formula; case; theory; average Al–O bond distance for coordinated carboxy groups [Å]; average Al–N(amine) bond length [Å]; mean Al–O(H2O) bond length [Å]; number of H-bonds donated by the solute to the outer waters; count of accepted hydrogen bonds from outer-sphere water
[Al(C3H6NO3)(H2O)4]2+ in water; "octahedral, singlet, ligand bound by 1 amine N and 1 carboxyl O, protonated at alcohol O; ligand, in any protonation state: L-serinate"; B3LYP-D4/C-PCM with 12 explicit outer waters; 1.896; 2.034; 1.904; 8; 2